rhombohedral Pt1 S4 Se3 Y8 (R-3m), neutral S antisite on the Se site (S_{Se}), 32-atom cell, chemical potentials of the pure elements | SevenNet-0 (machine-learned potential) | defect formation enthalpy ΔHf -0.36 eV
hexagonal Ag1 F2 Na1 (P63/mmc), neutral Na antisite on the Ag site (Na_{Ag}), 32-atom cell, chemical potentials of the pure elements | r²SCAN (remark: doubtful: it includes the strain energy of another functional's geometry) | defect formation enthalpy ΔHf -3.36 eV
orthorhombic Al7 Cu1 Ni1 Pt3 (Amm2), neutral Al vacancy defect (Vac_{Al}) (site 3 of 5), 24-atom cell, chemical potentials of the pure elements | r2SCAN+SOC (remark: doubtful: it includes the strain energy of another functional's geometry) | defect formation enthalpy ΔHf 3.41 eV
orthorhombic Ge8 Nb1 Ti3 (C222), neutral Ti vacancy defect (Vac_{Ti}) (site 2 of 2), 24-atom cell, chemical potentials of the pure elements | rev-vdW-DF2 (remark: doubtful: it includes the strain energy of another functional's geometry) | defect formation enthalpy ΔHf 2.84 eV
HfAlC2 (P4/mmm), neutral Al-on-Hf antisite, 32-atom cell, from the pure elements | r2SCAN+SOC | defect formation enthalpy ΔHf 2.76 eV
orthorhombic Ca2 Co1 Cu1 N2 (Pmmm), neutral Co vacancy defect (Vac_{Co}), 24-atom cell, chemical potentials of the pure elements | r²SCAN (remark: doubtful) | defect formation enthalpy ΔHf 1.52 eV
monoclinic Al3 In1 N4 (P21), neutral In antisite on the Al site (In_{Al}) (site 1 of 3), 32-atom cell, chemical potentials of the pure elements | PBEsol | defect formation enthalpy ΔHf 3.13 eV
monoclinic Ni1 Si8 Ti5 Zr2 (Pm), neutral Si vacancy defect (Vac_{Si}) (site 3 of 8), 32-atom cell, chemical potentials of the pure elements | PBEsol | defect formation enthalpy ΔHf 1.93 eV
CaCu3Sn4O12 (Im-3), neutral Sn vacancy, 40-atom cell, from the pure elements | r2SCAN+D3(BJ)-ATM | defect formation enthalpy ΔHf 8.26 eV
cubic Hf1 Rh1 Ru1 Zr1 (F-43m), neutral Hf antisite on the Zr site (Hf_{Zr}), 32-atom cell, chemical potentials of the pure elements | PET-OMAD-S (machine-learned potential) | defect formation enthalpy ΔHf -0.20 eV
V3WMo4 (P4/mmm), neutral V vacancy (site 2 of 3), 32-atom cell, from the pure elements | MACE-MPA-0 (machine-learned potential) | defect formation enthalpy ΔHf 3.70 eV
tetragonal Co2 Ir2 Ti1 Zn2 Zr1 (P-4m2), neutral Ti antisite on the Ir site (Ti_{Ir}), 32-atom cell, chemical potentials of the pure elements | PBEsol | defect formation enthalpy ΔHf 2.00 eV